DFT results

Formula & Symmetry & System & experimental value & Method & Remark & Conduction-band effective mass [m_e] \\
\hline
wurtzite ZnO & P63mc & +2.4% biaxial strain in the (10-10) plane, other dimensions held & unstrained ZnO (P63mc): electron mass = 0.28 m_e (density-of-states) & SCAN+rVV10 & - & 0.17 \\
Ca2ZnTe3 & #71 & - & - & r2SCAN & - & 0.86 \\
ThNF & R-3m & - & - & r2SCAN & - & 1.22 \\
Sn2TiO4 & #135 & uniaxial strain ε = -3% along [110] & - & mBEEF & - & 1.45 \\
Mg5MnS6 & #12 & - & - & PBEsol & doubtful & 0.83 \\
Li2Al2SiS6 & #9 & - & - & r2SCAN & - & 0.42 \\
Tl6WO12 & #148 & - & - & r2SCAN & - & 0.16 \\
TaIrCuIn & F-43m & - & - & PBEsol & doubtful: the gap is so narrow that the bands may be inverted & 1.19 \\